Computed values

Calculations on an isolated slab with 6 metal-atom layers built from bulk P21/c HfO2 in the (-111) orientation (bare, doped with 1 N for O and 1 F for O per 44 Å² cell, dopants in the second cation layer) with one-shot HSE06 on r2SCAN+rVV10 orbitals and geometries (remark: the same calculation in r2SCAN+rVV10 missed its lab check) yield a segregation energy from the film's middle (negative if favorable) of -0.127 eV per N.